Calculated properties

Formula, System, Method, Remark, Adsorbate binding energy E_b (more negative = stronger binding) [eV]
Hf(OMe)4 adsorbed on amorphous SiO2 with 4.1 Si-CH3 per nm², "coverage 0.69 per nm², intact", ωB97M-V//r²SCAN+rVV10, "not checked against measurements; one small patch, and a learned potential made the glass; counts from the monomer, though the vapour can be largely dimers", -1.12